Calculations on tetragonal Ti-Fe-Ni compound Ti3Fe2Ni (space group P4/mmm) with r²SCAN yield a bulk modulus of 145 GPa.
With r²SCAN, we obtain for tetragonal Ca-Mg-Ag compound Ca4MgAg5 (space group P4/mmm) an energy of formation of -0.25 eV per atom.
With r²SCAN, we obtain for Ba6CaMg (space group I4/mmm) a net moment of 0.00 μB per atom.
With r²SCAN + spin-orbit coupling, we obtain for CaV2O4 (space group Fddd) an orbital moments (spins along b, V) of -0.039 μB and an orbital moments (spins along a, V) of -0.040 μB.
Calculations on C36 TiCr2 with r²SCAN yield a permittivity at 633 nm (ε1) of -4.1 and a permittivity at 633 nm (ε2) of 38.
With r²SCAN, we obtain for triclinic Mg-Rh-Ga compound Mg5Rh4Ga2 (space group P-1) a plasma frequency of 4.50 eV, a rms Fermi velocity of 7.05 ×10⁵ m/s, a resistivity times mean free path of 17.8 ×10⁻¹⁶ Ω m², a lowest plasma frequency of 3.76 eV, a highest plasma frequency of 5.36 eV and a resistivity times mean free path along best axis of 13.2 ×10⁻¹⁶ Ω m².
Calculations on hexagonal zirconium lead sulfide Zr5Pb3S (space group P63/mcm) with r²SCAN yield a field gradient Vzz (Pb) of 28.5 ×10²¹ V/m², a field gradient's asymmetry (Pb) of 0.77, a field gradient Vzz (S) of -3.01 ×10²¹ V/m², a field gradient's asymmetry (S) of 0.00, a quadrupole coupling size (S) of 5.06 MHz and a highest NQR line (S) of 2.53 MHz.
Calculations on orthorhombic Mn-Ru compound Mn5Ru3 (space group Pmmm) with r²SCAN yield an electrons per atom (filled shells, Mn 3d) of 5.5, a band centre from the Fermi level (filled shells, Mn 3d) of -3.06 eV, an electrons per atom (filled shells, Ru 4d) of 7.5 and a band centre from the Fermi level (filled shells, Ru 4d) of -2.58 eV.